First-principles data

1. trivalent Ge center back-bonded to two Ge atoms and one O atom near the Ge(001)/SiO2 interface, 0.6 Å into the Ge from interface 1, total charge 0, reaction: Ge• + NH3 → Ge-NH2 + H: DFT-r2SCAN (remark: one path at one site in one model; the bonds that change differ from those named; the released atom ends up bonded, not free; not checked against measurements) transition-state energy, ETS, with the bare neutral dangling bond and NH3 in the gas phase as the energy zero 1.54 eV, formation energy of the final state from the neutral dangling bond and gas-phase NH3 1.17 eV
2. zinc-blende gallium monophosphide [F-43m], substitutional Na on the Ga site, charge -2: HSE06 (partly with r2SCAN force constants) + T-matrix (remark: not checked against measurements; the defect's scattering is probably a little low; a charged defect's resonance can depend on the cell's size) lowest phonon scattering resonance frequency (sharp or broad) from phase-shift analysis 2.2 THz
3. 4H-SiC [P63mc], F on C's site next to vanadium (V, which isn't a vacancy) on Si's site, 4H polytype, charge +2, spin 1, on the hexagonal site of C and the quasi-cubic site of Si, about C1 symmetry, nucleus: V with 3 C at 1.99 to 2.03 Å and 1 F at 2.06 Å, part of the defect and with the most spin: DFT-HSE06 (remark: transition-metal guests' couplings missed their lab check; the orbital term is left out, and may be large) ⁵¹V HFC tensor eigenvalue with the smallest absolute value -52.8 MHz, principal ⁵¹V hyperfine coupling constant of intermediate magnitude -80.8 MHz, largest-magnitude principal value of the ⁵¹V hyperfine tensor -108 MHz, ⁵¹V isotropic HFCC (core polarisation only) -235 MHz
4. α-quartz SiO2(0001) with 9.7 F per nm², etch step (*O)SiF3 + F(g) → *O• + SiF4(g) (F• breaking the last Si-O back bond, from the Si side; once the site has reacted with 1 HF), 1.44 nm² cell: HSE06-D3(BJ)//r2SCAN+rVV10 (remark: this method missed its lab check on barriers; semilocal DFT tends to lower or remove radicals' barriers) barrier height measured from the adsorbed state 0.44 eV, TS energy relative to separated reactants 0.43 eV, activation energy of the reverse reaction, measured from the adsorbed products 1.32 eV, largest cumulative energy rise from any state to a later one on the reaction and desorption pathway 0.44 eV